Simulation summary

KCa(CO3)F [P-6m2] / r2SCAN, of the electrons alone, at long wavelengths / refraction index: 1.527 / Δn: 0.116
RbCdScSe3 [Cmcm] / r2SCAN+rVV10 / ΔE_f: -1.44 eV atom⁻¹
CsNaLi3Cl5 [Pm] / DFT-PBEsol / calculated density: 2.48 g cm⁻³
CaB2O4 [C2] / r2SCAN+rVV10 / static k value: 7.4
RaBa3Nb2O9 [P63/m] / r2SCAN+rVV10 / calculated density: 6.07 g cm⁻³ / E_hull (compound itself excluded from the hull): 1 meV atom⁻¹ / cohesive energy of the solid: 6.35 eV atom⁻¹
LaB5C [P4mm] / DFT-r2SCAN / computed bandgap: 0.00 eV
KAlSi2O6 [P2_1] / DFT-r2SCAN / static k value: 5.4 [experiment: KAlSi2O6 (leucite, I41/a): static permittivity 7.13 (radio frequency)]
Mg2MnGa3 [Cmcm] / DFT-r2SCAN / cell volume per atom: 16.9 Å³ per atom
Zr2SI2 [R-3m] / r2SCAN+rVV10 / cell volume per atom: 26.7 Å³ per atom
KCaI3 [Pnma] / r2SCAN+rVV10 / cell volume per atom: 39.4 Å³ per atom
K3NaAu2P2 [Pm] / r2SCAN+rVV10 / net magnetization: 0.00 μB per atom
K4Po3 [P6_3mc] / r2SCAN+rVV10 / lowest zone-centre optical mode frequency: -3 cm-1 / maximum phonon frequency ω_max at Γ (with NAC): 128 cm-1